First-principles data

bare α-Al2O3(0001), surface Al atom (bonded to 3 O, and to Cl of the adsorbate; 0.4 Å above the adsorbate-free surface's top heavy atom; one of 3 alike) beside intact adsorbed HfCl4, coverage 0.73 per nm² by r2SCAN+rVV10 (remark: at best metastable, as a reacted form is lower) -> shortest bond length Al-O 1.68 Å, longest bond length Al-O 1.82 Å, bond length Al-Cl (to the adsorbate) 2.25 Å
C [Fd-3m], Al on C's site, in its lowest form at each charge by r2SCAN -> transition level above valence band (0/-1) 0.56 eV, pressure coefficient of the transition level's height above the valence band (0/-1) 0 meV/GPa, pressure coefficient of the transition level's depth below the conduction band (0/-1) 5 meV/GPa